Task: estimate the DFT-r2SCAN result for 193Ir Mössbauer spectroscopy of Hf5Ir3 [#193].
Answer: isomer shift against Ir metal (Ir) 2.01 mm/s